DFT results

PET-OMat-S (machine-learned potential) predicts that iridium substituting for gallium in Heusler FeCo2Ga (substitution level 1/8) has a substitution energy E_sub of 1.36 eV.